Simulation summary

Mg₅Pd₂Sn₄ (space group Pbam, no. 55) | r²SCAN | D(EF) 0.29 per eV per atom
Ca₂Ag₃Ge₂ (space group C2/m, no. 12) | r²SCAN | D(EF) 0.27 per eV per atom
Sc₅Ga₃ (space group C2/m, no. 12) | r²SCAN | D(EF) 0.80 per eV per atom
CoGa₃ (space group Cmcm, no. 63) | r²SCAN | D(EF) 0.20 per eV per atom
MgGa₂V₃O₈ (space group C2/m, no. 12) | r2SCAN+U | D(EF) 0.029 per eV per atom
HfZrNiP (space group P2₁/m, no. 11) | r²SCAN | D(EF) 0.64 per eV per atom
SrIrCu₂ (space group R3m, no. 160) | r²SCAN | D(EF) 0.43 per eV per atom
Zr₂Nb₄C₃Sb₃ (space group C2/c, no. 15) | r²SCAN | D(EF) 0.34 per eV per atom
Ba₃SnO (space group Imma, no. 74) | r2SCAN+rVV10 | D(EF) 0.021 per eV per atom
ScFeZn₁₁ (space group C2/m, no. 12) | r²SCAN | D(EF) 0.32 per eV per atom
Y2Mg3Pd2 (space group C2/m) | r²SCAN | D(EF) 0.51 per eV per atom
Ti₈MoSb₂ (space group Immm, no. 71) | r²SCAN | D(EF) 0.63 per eV per atom
Nb₆NiCu (space group I4/mmm, no. 139) | r²SCAN | D(EF) 0.99 per eV per atom
Sc₃Pt₂AuIn₃ (space group P-62m, no. 189) | r²SCAN | D(EF) 0.39 per eV per atom
zirconium nickel tin (space group P6₃mc, no. 186) | r²SCAN | D(EF) 0.17 per eV per atom
Ti₅CuSb₃ (space group P6₃/mcm, no. 193) | r²SCAN | D(EF) 0.53 per eV per atom
Ba₃TaO₆ (space group C2/m, no. 12) | r²SCAN | D(EF) 0.47 per eV per atom
Cr₂SnTe₄ (space group Fd-3m, no. 227) | r2SCAN+rVV10 | D(EF) 0.60 per eV per atom
Hf₃TiN₄ (space group Pm-3m, no. 221) | r²SCAN | D(EF) 0.35 per eV per atom
PtAu₂ (space group R-3m, no. 166) | r²SCAN | D(EF) 0.40 per eV per atom
La2IrPt3Ga4 (space group P-4m2) | r²SCAN | D(EF) 0.65 per eV per atom
Co₃Ni (space group R-3m, no. 166) | r²SCAN | D(EF) 0.81 per eV per atom
KEu(NH2)3 (space group P21/c) | r²SCAN | D(EF) 0.15 per eV per atom
Rh₂CuAl₃ (space group Cmmm, no. 65) | r²SCAN | D(EF) 0.39 per eV per atom